Calculated properties

Within ωB97M-V/SMD//B3LYP-D4, the breaking of the Ge-Si bond in a cluster model of SiGe, GeH(SiH3)F-SiH3, on reaction with F⁻ in the aqueous phase (with 3 extra explicit water molecules and 1 M etchant, via an associative route) (remark: this method missed its lab check; the change with temperature is unreliable; ωB97M-V's barriers for Ge and SiGe are far above those from measured etch rates) is found to have a largest free energy barrier at 80 °C measured from the reactants or any preceding minimum of 154.2 kJ mol⁻¹ and a log10 of the Eyring rate constant per bond (s⁻¹) at 80 °C and 1 M etchant of -9.9. Within ωB97M-V/SMD//B3LYP-D4, the aqueous cleavage of the Si-H bond of Si(SiH3)(CH3)(OH)-H (a cluster model of silicon with carbon) by F⁻ (3 further explicit waters, etchant at 1 mol/L, associative path) (remark: this method missed its lab check; the change with temperature is unreliable) is found to have a largest free energy barrier at 80 °C measured from the reactants or any preceding minimum of 94.1 kJ mol⁻¹ and a log10 of the Eyring rate constant per bond (s⁻¹) at 80 °C and 1 M etchant of -1.1. the Si–N bond-breaking reaction between H2PO4⁻ and a cluster mimicking silicon nitride (Si(NHSiH3)3-NH2) under aqueous conditions (with 3 extra explicit water molecules and 1 M etchant, via an associative route) was studied in ωB97M-V/SMD//B3LYP-D4 (remark: this method missed its lab check; the change with temperature is unreliable; ωB97M-V's Si-N barriers are far below those from measured etch rates), where its largest free energy barrier at 80 °C measured from the reactants or any preceding minimum equals 48.4 kJ mol⁻¹, its log10 of the Eyring rate constant per bond (s⁻¹) at 80 °C and 1 M etchant equals 5.7, its largest free energy barrier at 160 °C measured from the reactants or any preceding minimum equals 65.3 kJ mol⁻¹ and its log10 of the Eyring rate constant per bond (s⁻¹) at 160 °C and 1 M etchant equals 5.1. OH⁻ attack on a B(OH)2-NHSiH3 cluster representing SiBN with B–N bond rupture in aqueous medium (with 3 extra explicit water molecules and 1 M etchant, via an associative route) was studied in ωB97M-V/SMD//B3LYP-D4 (remark: this method missed its lab check; the change with temperature is unreliable), where its largest free energy barrier at 80 °C measured from the reactants or any preceding minimum equals 68.6 kJ mol⁻¹ and its log10 of the Eyring rate constant per bond (s⁻¹) at 80 °C and 1 M etchant equals 2.7. the aqueous GeF3-OGe(OH)3 + HCl reaction (Ge–O cleavage, GeO2 cluster model) (3 additional explicit water molecules, 1 M preassociated etchant, associative pathway) was studied in ωB97M-V/SMD//B3LYP-D4 (remark: this method missed its lab check; the change with temperature is unreliable), where its largest free energy barrier at 80 °C measured from the reactants or any preceding minimum equals 25.8 kJ mol⁻¹ and its log10 of the Eyring rate constant per bond (s⁻¹) at 80 °C and 1 M preassociated etchant equals 9.1. aqueous silicon–hydrogen bond oxidation in the Si(GeH3)(SiH3)2–H cluster model of SiGe with HO2⁻ as the oxidizing agent (microsolvated by 3 additional H2O, c(etchant) = 1 mol/L, oxidation in multiple steps) was studied in ωB97M-V/SMD//B3LYP-D4 (remark: this method missed its lab check; the change with temperature is unreliable; probably too high, as this functional overestimates saddles with a long O-O bond), where its largest free energy barrier at 80 °C measured from the reactants or any preceding minimum equals 103.3 kJ mol⁻¹ and its log10 of the Eyring rate constant per bond (s⁻¹) at 80 °C and 1 M etchant equals -2.4. the reaction of F⁻ with the SiGe oxide cluster model Ge(OH)2F-OSiH3 that breaks the Ge–O bond in aqueous solution (with 3 extra explicit water molecules and 1 M etchant, via an associative route) was studied in ωB97M-V/SMD//B3LYP-D4 (remark: this method missed its lab check; the change with temperature is unreliable), where its largest free energy barrier at 80 °C measured from the reactants or any preceding minimum equals 57.3 kJ mol⁻¹ and its log10 of the Eyring rate constant per bond (s⁻¹) at 80 °C and 1 M etchant equals 4.4. Within ωB97M-V/SMD//B3LYP-D4, the wet chemical oxidation of the Si-Ge bond in SiGe (cluster model Si(GeH3)(OH)2-GeH3) by aqueous H2SO5 (+3 explicit H2O, [preassociated etchant] = 1 M, one-step oxidation) (remark: this method missed its lab check; the change with temperature is unreliable; a structure keeps a stray imaginary mode; ωB97M-V's barriers for Ge and SiGe are far above those from measured etch rates) is found to have a largest free energy barrier at 80 °C measured from the reactants or any preceding minimum of 108.3 kJ mol⁻¹, a log10 of the Eyring rate constant per bond (s⁻¹) at 80 °C and 1 M preassociated etchant of -3.2, a largest free energy barrier at 130 °C measured from the reactants or any preceding minimum of 118.1 kJ mol⁻¹ and a log10 of the Eyring rate constant per bond (s⁻¹) at 130 °C and 1 M preassociated etchant of -2.4. the aqueous cleavage of the Si-O bond of Si(OH)2F-OSi(OH)3 (a cluster model of SiO2) by water (helped by ethylenediamine) (3 further explicit waters, etchant at 1 mol/L, associative path) was studied in ωB97M-V/SMD//B3LYP-D4 (remark: this method missed its lab check; the change with temperature is unreliable), where its largest free energy barrier at 80 °C measured from the reactants or any preceding minimum equals 38.2 kJ mol⁻¹ and its log10 of the Eyring rate constant per bond (s⁻¹) at 80 °C and 1 M etchant equals 7.2. the aqueous cleavage of the Si-H bond of Si-H on the dimer of a nine-atom cage cut from Si(100) and capped with H (a cluster model of silicon) by HF2⁻ (with 3 extra explicit water molecules and 1 M etchant, via an associative route) was studied in ωB97M-V/SMD//B3LYP-D4 (remark: this method missed its lab check; the change with temperature is unreliable), where its largest free energy barrier at 80 °C measured from the reactants or any preceding minimum equals 120.9 kJ mol⁻¹ and its log10 of the Eyring rate constant per bond (s⁻¹) at 80 °C and 1 M etchant equals -5.0. Within ωB97M-V/SMD//B3LYP-D4, the splitting of the Si–Br bond in Si(SiH3)3–Br (a cluster mimicking Si after halogen-based etching) on reaction with HF under aqueous conditions (with 2 extra explicit water molecules and 1 M etchant, via an associative route) (remark: this method missed its lab check; the change with temperature is unreliable) is found to have a largest free energy barrier at 80 °C measured from the reactants or any preceding minimum of 53.9 kJ mol⁻¹ and a log10 of the Eyring rate constant per bond (s⁻¹) at 80 °C and 1 M etchant of 4.9. Within ωB97M-V/SMD//B3LYP-D4, HF2⁻ attack on a Si(OH)3-SnH3 cluster representing SiGeSn with Si–Sn bond rupture in aqueous medium (with 3 extra explicit water molecules and 1 M etchant, via an associative route) (remark: this method missed its lab check; the change with temperature is unreliable) is found to have a largest free energy barrier at 80 °C measured from the reactants or any preceding minimum of 49.6 kJ mol⁻¹ and a log10 of the Eyring rate constant per bond (s⁻¹) at 80 °C and 1 M etchant of 5.5. Within ωB97M-V/SMD//B3LYP-D4, the aqueous cleavage of the Si-Si bond of SiH2(OH)-SiH3 (a cluster model of silicon) by water (3 further explicit waters, in pure water, direct path with no adduct) (remark: this method missed its lab check; the change with temperature is unreliable) is found to have a largest free energy barrier at 80 °C measured from the reactants or any preceding minimum of 109.9 kJ mol⁻¹, a lg(k/s⁻¹) per bond from Eyring theory in pure H2O at 80 °C of -3.4, a largest free energy barrier at 160 °C measured from the reactants or any preceding minimum of 122.0 kJ mol⁻¹ and a lg(k/s⁻¹) per bond from Eyring theory in pure H2O at 160 °C of -1.8. Within ωB97M-V/SMD//B3LYP-D4, hydrolytic Ge–Ge scission of GeH(SiH3)2-GeH3, a cluster model for SiGe, in water (neat H₂O, direct path not via an adduct, 3 added explicit H₂O) (remark: this method missed its lab check; the change with temperature is unreliable; ωB97M-V's barriers for Ge and SiGe are far above those from measured etch rates) is found to have a largest free energy barrier at 80 °C measured from the reactants or any preceding minimum of 195.8 kJ mol⁻¹, a lg(k/s⁻¹) per bond from Eyring theory in pure H2O at 80 °C of -16.1, a largest free energy barrier at 160 °C measured from the reactants or any preceding minimum of 207.6 kJ mol⁻¹ and a lg(k/s⁻¹) per bond from Eyring theory in pure H2O at 160 °C of -12.1. Within ωB97M-V/SMD//B3LYP-D4, the aqueous cleavage of the Si-Cl bond of SiCl(OH)2-Cl by acid hydrolysis with H3O⁺ (3 further explicit waters, etchant at 1 mol/L, associative path) (remark: this method missed its lab check; the change with temperature is unreliable; probably too high, as the hydronium must stay beside the bond) is found to have a largest free energy barrier at 80 °C measured from the reactants or any preceding minimum of 77.5 kJ mol⁻¹, a log10 of the Eyring rate constant per bond (s⁻¹) at 80 °C and 1 M etchant of 1.4, a largest free energy barrier at 160 °C measured from the reactants or any preceding minimum of 93.6 kJ mol⁻¹ and a log10 of the Eyring rate constant per bond (s⁻¹) at 160 °C and 1 M etchant of 1.7. Within ωB97M-V/SMD//B3LYP-D4, Y-O bond scission in Y(OH)2(H2O)-OSi(OH)3 (Y silicate cluster model) by aqueous HF in the presence of H3O⁺ (via initial addition of the incoming ligand to the metal, 1 M etchant as a preformed complex, 3 added explicit waters) (remark: this method missed its lab check; the change with temperature is unreliable; the metal has fewer neighbors than in many solids, so may react far more easily than its film; the metal may hold too few waters; ωB97M-V's barriers on metals are below measured ones; forms with a further bridge, which can be much lower, were left out) is found to have a largest free energy barrier at 80 °C measured from the reactants or any preceding minimum of 53.5 kJ mol⁻¹ and a log10 of the Eyring rate constant per bond (s⁻¹) at 80 °C and 1 M preassociated etchant of 5.0. Si(CH3)(OH)2–OSiH3 + NH3 (aqueous Si–O cleavage, low-k organosilicate cluster model) (with 3 extra explicit water molecules and 1 M etchant, via an associative route) was studied in ωB97M-V/SMD//B3LYP-D4 (remark: this method missed its lab check; the change with temperature is unreliable), where its largest free energy barrier at 80 °C measured from the reactants or any preceding minimum equals 124.0 kJ mol⁻¹ and its log10 of the Eyring rate constant per bond (s⁻¹) at 80 °C and 1 M etchant equals -5.5. the aqueous oxidation of the Si-H bond of SiH(SiH3)2-H (a cluster model of silicon) by H2O2 with H3O⁺ (3 further explicit waters, etchant at 1 mol/L, its parts already together, one-step oxidation) was studied in ωB97M-V/SMD//B3LYP-D4 (remark: this method missed its lab check; the change with temperature is unreliable; probably too high, as this functional overestimates saddles with a long O-O bond), where its largest free energy barrier at 80 °C measured from the reactants or any preceding minimum equals 153.5 kJ mol⁻¹ and its log10 of the Eyring rate constant per bond (s⁻¹) at 80 °C and 1 M preassociated etchant equals -9.8. the aqueous cleavage of the Si-Ge bond of Si(OH)3-GeH3 (a cluster model of SiGe) by water (3 further explicit waters, in pure water, associative path) was studied in ωB97M-V/SMD//B3LYP-D4 (remark: this method missed its lab check; the change with temperature is unreliable; ωB97M-V's barriers for Ge and SiGe are far above those from measured etch rates), where its largest free energy barrier at 80 °C measured from the reactants or any preceding minimum equals 89.6 kJ mol⁻¹, its lg(k/s⁻¹) per bond from Eyring theory in pure H2O at 80 °C equals -0.4, its largest free energy barrier at 160 °C measured from the reactants or any preceding minimum equals 104.4 kJ mol⁻¹ and its lg(k/s⁻¹) per bond from Eyring theory in pure H2O at 160 °C equals 0.4. Within ωB97M-V/SMD//B3LYP-D4, Si nitride Si-N bond cleavage by F⁻ (Si(NH2)(OH)2-NH2 cluster, water as solvent) (with 3 extra explicit water molecules and 1 M etchant, via an associative route) (remark: this method missed its lab check; the change with temperature is unreliable; ωB97M-V's Si-N barriers are far below those from measured etch rates) is found to have a largest free energy barrier at 80 °C measured from the reactants or any preceding minimum of 70.8 kJ mol⁻¹ and a log10 of the Eyring rate constant per bond (s⁻¹) at 80 °C and 1 M etchant of 2.4. the splitting in aqueous solution, by the F⁻ anion with the NH4⁺ cation, of the Si–N bond in the Si(NHSiH3)2(OH)-NHSiH3 cluster used to model silicon nitride (3 additional explicit water molecules, 1 M preassociated etchant, associative pathway) was studied in ωB97M-V/SMD//B3LYP-D4 (remark: this method missed its lab check; the change with temperature is unreliable; a lower path may exist; ωB97M-V's Si-N barriers are far below those from measured etch rates), where its largest free energy barrier at 80 °C measured from the reactants or any preceding minimum equals 90.1 kJ mol⁻¹ and its log10 of the Eyring rate constant per bond (s⁻¹) at 80 °C and 1 M preassociated etchant equals -0.5. Within ωB97M-V/SMD//B3LYP-D4, the ring opening of Si(OH)2O(SiH2O) (a cluster model for strained SiO2) by H3PO4 in water at the Si–O bond of Si(OH)2-O (with 3 extra explicit water molecules and 1 M etchant, via an associative route) (remark: this method missed its lab check; the change with temperature is unreliable) is found to have a largest free energy barrier at 80 °C measured from the reactants or any preceding minimum of 36.3 kJ mol⁻¹, a log10 of the Eyring rate constant per bond (s⁻¹) at 80 °C and 1 M etchant of 7.5, a largest free energy barrier at 160 °C measured from the reactants or any preceding minimum of 54.1 kJ mol⁻¹ and a log10 of the Eyring rate constant per bond (s⁻¹) at 160 °C and 1 M etchant of 6.4. Within ωB97M-V/SMD//B3LYP-D4, the aqueous cleavage of the Si-N bond of Si(NH2)(OH)2-N(SiH3)2 (a cluster model of silicon nitride) by HF2⁻ (3 further explicit waters, etchant at 1 mol/L, associative path) (remark: this method missed its lab check; the change with temperature is unreliable; probably overstates the barrier, as another protonated group would leave first; ωB97M-V's Si-N barriers are far below those from measured etch rates) is found to have a largest free energy barrier at 80 °C measured from the reactants or any preceding minimum of 63.0 kJ mol⁻¹ and a log10 of the Eyring rate constant per bond (s⁻¹) at 80 °C and 1 M etchant of 3.6. Within ωB97M-V/SMD//B3LYP-D4, the breaking of the zinc–oxygen bond by aqueous HF2⁻ in the Zn(OH)(H2O)2–OZn(OH)(H2O)2 cluster model of indium, gallium, zinc or tin oxide (for example IGZO or ITO) (3 additional explicit H₂O, etchant at 1 mol L⁻¹, path starting with binding of the new group at the metal center) (remark: this method missed its lab check; the change with temperature is unreliable; the metal has fewer neighbors than in many solids, so may react far more easily than its film; the metal may hold too few waters; ωB97M-V's barriers on metals are below measured ones; forms with a further bridge, which can be much lower, were left out) is found to have a Δ‡G at 80 °C (greatest increase from the reactants or any preceding local minimum, counting those off the path) of 47.3 kJ mol⁻¹ and a log10 of the Eyring rate constant per bond (s⁻¹) at 80 °C and 1 M etchant of 5.9. HF2⁻ attack on a Sn(OH)3-OSn(OH)3 cluster representing SnO2 with Sn–O bond rupture in aqueous medium (3 additional explicit H₂O, etchant at 1 mol L⁻¹, path starting with binding of the new group at the metal center) was studied in ωB97M-V/SMD//B3LYP-D4 (remark: this method missed its lab check; the change with temperature is unreliable; the metal has fewer neighbors than in many solids, so may react far more easily than its film; the metal may hold too few waters; ωB97M-V's barriers on metals are below measured ones; forms with a further bridge, which can be much lower, were left out), where its largest free energy barrier at 80 °C measured from the reactants or any preceding minimum equals 43.6 kJ mol⁻¹ and its log10 of the Eyring rate constant per bond (s⁻¹) at 80 °C and 1 M etchant equals 6.4. Within ωB97M-V/SMD//B3LYP-D4, the wet chemical oxidation of the Si-Ge bond in SiGe (cluster model SiHF2-GeH3) by aqueous H2O2 (microsolvated by 3 additional H2O, c(etchant) = 1 mol/L, oxidation in multiple steps) (remark: this method missed its lab check; the change with temperature is unreliable; ωB97M-V's barriers for Ge and SiGe are far above those from measured etch rates) is found to have a largest free energy barrier at 80 °C measured from the reactants or any preceding minimum of 72.7 kJ mol⁻¹ and a log10 of the Eyring rate constant per bond (s⁻¹) at 80 °C and 1 M etchant of 2.1. Within ωB97M-V/SMD//B3LYP-D4, the aqueous oxidation of the Ge-H bond of Ge(SiH3)(OH)2-H (a cluster model of SiGe) by H2O2 (3 further explicit waters, etchant at 1 mol/L, one-step oxidation) (remark: this method missed its lab check; the change with temperature is unreliable; B3LYP-D4 and ωB97M-V disagree, so the saddle may be misplaced; probably too high, as this functional overestimates saddles with a long O-O bond; ωB97M-V's barriers for Ge and SiGe are far above those from measured etch rates) is found to have a largest free energy barrier at 80 °C measured from the reactants or any preceding minimum of 172.6 kJ mol⁻¹ and a log10 of the Eyring rate constant per bond (s⁻¹) at 80 °C and 1 M etchant of -12.7. Within ωB97M-V/SMD//B3LYP-D4, the aqueous cleavage of the Si-As bond of Si(OH)3-AsH2 (a cluster model of arsenic-doped silicon) by OH⁻ (with 3 extra explicit water molecules and 1 M etchant, via an associative route) (remark: this method missed its lab check; the change with temperature is unreliable) is found to have a largest free energy barrier at 80 °C measured from the reactants or any preceding minimum of 56.4 kJ mol⁻¹ and a log10 of the Eyring rate constant per bond (s⁻¹) at 80 °C and 1 M etchant of 4.5. the ethylenediamine-assisted Si–O hydrolysis step in the aqueous etching of SiO2 (modeled by the SiF3-OSi(OH)3 cluster) (with 3 extra explicit water molecules and 1 M etchant, via an associative route) was studied in ωB97M-V/SMD//B3LYP-D4 (remark: this method missed its lab check; the change with temperature is unreliable), where its largest free energy barrier at 80 °C measured from the reactants or any preceding minimum equals 39.2 kJ mol⁻¹ and its log10 of the Eyring rate constant per bond (s⁻¹) at 80 °C and 1 M etchant equals 7.1. Within ωB97M-V/SMD//B3LYP-D4, the aqueous Si(OH)3-OSi(OH)3 + HF reaction (Si–O cleavage, SiO2 cluster model) (with 3 extra explicit water molecules and 1 M etchant, via an associative route) (remark: this method missed its lab check; the change with temperature is unreliable) is found to have a largest free energy barrier at 80 °C measured from the reactants or any preceding minimum of 70.4 kJ mol⁻¹ and a log10 of the Eyring rate constant per bond (s⁻¹) at 80 °C and 1 M etchant of 2.4. Within ωB97M-V/SMD//B3LYP-D4, the HF-induced Ge-Ge cleavage of the SiGe model cluster Ge(GeH3)(SiH3)(OH)-GeH3 in water (1 M etchant, +3 explicit H2O, direct reaction, no adduct formed) (remark: this method missed its lab check; the change with temperature is unreliable; ωB97M-V's barriers for Ge and SiGe are far above those from measured etch rates) is found to have a largest free energy barrier at 80 °C measured from the reactants or any preceding minimum of 141.1 kJ mol⁻¹ and a log10 of the Eyring rate constant per bond (s⁻¹) at 80 °C and 1 M etchant of -8.0. the Si–O bond-breaking reaction of the SiO2 model cluster SiF3-OSi(OH)3 with HF and H3PO4 in water (3 additional explicit water molecules, 1 M preassociated etchant, associative pathway) was studied in ωB97M-V/SMD//B3LYP-D4 (remark: this method missed its lab check; the change with temperature is unreliable), where its largest free energy barrier at 80 °C measured from the reactants or any preceding minimum equals 47.4 kJ mol⁻¹, its log10 of the Eyring rate constant per bond (s⁻¹) at 80 °C and 1 M preassociated etchant equals 5.9, its largest free energy barrier at 160 °C measured from the reactants or any preceding minimum equals 66.1 kJ mol⁻¹ and its log10 of the Eyring rate constant per bond (s⁻¹) at 160 °C and 1 M preassociated etchant equals 5.0.